Q: What does r2SCAN+rVV10 give for Re₂RuZn₂P₃ (Pnma)?
A: The formation energy is -0.32 eV per atom.

Task: estimate the DFT (r2SCAN) result for CuMgGe₃N₅ (Cc).
Answer: formation energy -0.30 eV per atom

Q: What does DFT (r2SCAN) give for Hf₂Mn₃Si (P6₃/mmc)?
A: The formation energy is -0.41 eV per atom.

Q: What does DFT (r2SCAN) give for Ru₂Cu₃ (P3̄m1)?
A: The formation energy is 0.06 eV per atom.

Q: What does DFT (r2SCAN) give for Nb6NiCu (Pm-3)?
A: The formation energy is 0.00 eV per atom.

Q: What does DFT (r2SCAN) give for BeCrO₃ (Pmn2₁)?
A: The formation energy is -2.47 eV per atom.

Task: estimate the DFT (PBEsol) result for Mg₂Pd₂H (Cmce).
Answer: formation energy -0.57 eV per atom

Q: What does DFT (r2SCAN) give for BaPt₃O₄ (Pm3̄n)?
A: The formation energy is -1.07 eV per atom.